Calculated properties

Al(N(CH3)2)2(Me-amd)(ads) on NiAl(110) (Al/Ni termination), Me-amd: N,N'-dimethylacetamidinate by optB88-vdW//rev-vdW-DF2 (remark: the same calculation in rev-vdW-DF2 missed its lab check) -> adsorption energy E_ads (negative = bound) -2.44 eV, formation energy referenced to solid Al and gas-phase CH4, NH3 and H2 3.87 eV
atomic H adsorbed on bare tetragonal W2N(001), of the β-Mo2N type, 0.68 adsorbates per nm² by r2SCAN+rVV10 (remark: this method missed its lab check; the surface is metastable, as it has a lower form) -> adsorption energy (negative if bound) -3.07 eV, adsorption energy referenced to half a gas-phase H2 molecule -0.74 eV